crystal & case & method & remark & adsorption energy for molecular (undissociated) adsorption, negative if favorable [eV] \\
\hline
amorphous HfO$_{2}$ with 6.7 OH/nm² & tetrakis(dimethylamido)hafnium adsorbed on a full inhibitor layer of FC6H4NH2 (bound by FC6H4NH2 + OH* → C6H5NF* + H2O; 3.3 per nm²), surface cell area 1.19 nm² & ωB97M-V//r2SCAN+rVV10 & not checked against measurements; one patch of a glass that a learned potential made & -0.94 \\